At the r²SCAN level, low-temperature Ni3Sn2 shows a λ⟨ω²⟩ (r2SCAN) of 75 meV² and an Allen–Dynes logarithmic average frequency of 15.8 meV.

According to HSE06+D3, Cd2P2Se6 (R-3) has a HSE06 maximum zone-center phonon frequency without the non-analytical term correction of 493 cm^-1, a strongest IR line intensity normalized to the sum of all IR intensities, calculated with HSE06 of 58 %, a maximum IR mode intensity calculated with HSE06 of 495 km/mol per formula unit, a volume-normalised total infrared band strength at the HSE06 level of 7.26 km/mol per Å³ and a frequency ω of the mode with the highest IR intensity at the HSE06 level of 453 cm^-1.

According to r2SCAN+rVV10, La5GeTe4 (I4/m) has an average volume per atom of 33 Å³/atom.

According to strained cells' levels (r2SCAN, without spin-orbit coupling), zincospiroffite (Zn2Te3O8) has a deformation potential Ξ of the conduction band of 1.4 eV.

At the r²SCAN level, Cu2Zn (P-3m1) shows a net spin moment of 0.0 μB per atom.

At the HSE level, AuIn3O6 (P-1) shows a calculated minimum vertical gap between the valence and conduction bands of 2.94 eV.

At the r²SCAN level, the (113) surface of ScCo2Sn2 (Pmmn) shows a workfunction of 4.2 eV.

At the GGA-PBEsol level, CrB-type LaGa (wavelength: 633, thickness: 10) shows a CIE b* of 3, a C*_ab of 6, a flat-surface absorptance averaged over the solar spectrum of 41 %, a visible light transmittance of a film 10 nm thick of 19 %, a spectral width of the hyperbolic region of 0.00 eV and a 633 nm reflectivity contrast between light polarizations of 2 points.

According to r2SCAN+rVV10, chalcopyrite CdGeP2 (I-42d) has a lattice thermal conductivity along the most conductive direction at 300 K (BTE, r2SCAN) of 14.25 W/mK.

According to r2SCAN+rVV10, KBa2Bi2O7 (I4mm) has a bulk modulus of 100 GPa.

At the r²SCAN level, Cs2NdP5O15 (Cc) (remark: 4f levels left out) shows a calculated energy gap of 6.2 eV.

At the r²SCAN level, Ta2NbC3 (Immm) shows a calculated energy gap of 0.0 eV.

At the r2SCAN with independent particles and HSE06's gap level, CuHgInTe3 (Cc) shows a difference in optical absorption threshold between polarizations of 0.10 eV, an independent-particle electronic dielectric constant of 10.76, a theoretical maximum solar cell efficiency for a film 500 nm thick of 22.8 % and an abs. coeff. (589 nm) of 16.80 per μm.

At the r²SCAN level, BaNd2ZnO5 (I4/mcm) (remark: 4f levels left out) shows a calculated energy gap of 3.5 eV.

According to HSE, Zn3SeS2 (P3m1) has a net spin moment of 0.0 μB per atom.

According to r2SCAN+rVV10, Ca2PrZn (I4/mmm) has an enthalpy of formation of -0.1 eV atom⁻¹.